Computed values

AlPt14Pd (space group Amm2) / DFT-r2SCAN / Al NQCC (absolute value): 1.81 MHz / maximum aluminum nuclear quadrupole resonance (NQR) frequency: 0.499 MHz
Cu2PtSr2 (space group Immm) / DFT-r2SCAN / Cu NQCC (absolute value): 37.9 MHz / maximum copper nuclear quadrupole resonance (NQR) frequency: 19.0 MHz
Pd6La2BAs (space group R-3m) / DFT-r2SCAN / B NQCC (absolute value): 0.050 MHz / maximum boron nuclear quadrupole resonance (NQR) frequency: 0.025 MHz / main component V_zz of the EFG tensor at As: 1.75 ×10²¹ V/m² / arsenic electric field gradient (EFG) asymmetry parameter: 0.00 / As NQCC (absolute value): 13.1 MHz / maximum arsenic nuclear quadrupole resonance (NQR) frequency: 6.57 MHz
Be3ZnRbF9 (space group P-6c2) / DFT-r2SCAN / Zn NQCC (absolute value): 1.01 MHz / maximum zinc nuclear quadrupole resonance (NQR) frequency: 0.303 MHz / main component V_zz of the EFG tensor at Be: 0.22 ×10²¹ V/m² / beryllium electric field gradient (EFG) asymmetry parameter: 0.67 / Be NQCC (absolute value): 0.287 MHz / maximum beryllium nuclear quadrupole resonance (NQR) frequency: 0.154 MHz